| crystal | space group | theory | result |
|---|---|---|---|
| Na2MgMnO4 | P2/m | r²SCAN+U | lead of parallel spins with both orders on one structure -1.8 meV per magnetic atom; change of the lead of parallel spins for each 1% more volume 0.08 meV per magnetic atom; size of the moments with parallel spins over that in the opposed order 1.00; excess volume of parallel spins over the opposed order 0.01 %; size of the change in the lead of parallel spins for 1% more volume 0.08 meV per magnetic atom; size of the change of volume that would bring the two orders level 22.0 % |
| TiOBr | Pmmn | r²SCAN+rVV10 | lead of parallel spins with both orders on one structure -24.5 meV per magnetic atom; change of the lead of parallel spins for each 1% more volume 1.04 meV per magnetic atom; size of the moments with parallel spins over that in the opposed order 1.05; excess volume of parallel spins over the opposed order 0.95 %; size of the change in the lead of parallel spins for 1% more volume 1.04 meV per magnetic atom; size of the change of volume that would bring the two orders level 13.1 % |
| Ag2CoCrO4 | P-3m1 | r²SCAN+U | lead of parallel spins with both orders on one structure -29.0 meV per magnetic atom; change of the lead of parallel spins for each 1% more volume 4.51 meV per magnetic atom; excess volume of parallel spins over the opposed order 0.46 %; size of the moments with parallel spins over that in the opposed order 1.02; share of the antiparallel order's lead that 1% more volume takes away 15.6 %; lead of the antiparallel order, with both orders on one structure 29 meV per magnetic atom |
| TiVF6 | R-3 | r²SCAN+U | lead of parallel spins with both orders on one structure 9.1 meV per magnetic atom; change of the lead of parallel spins for each 1% more volume -0.74 meV per magnetic atom; size of the moments with parallel spins over that in the opposed order 1.05 |